Cs₃Ga₂F₉ [P6₃/mmc] by DFT (r2SCAN) => enthalpy of formation -3.05 eV atom⁻¹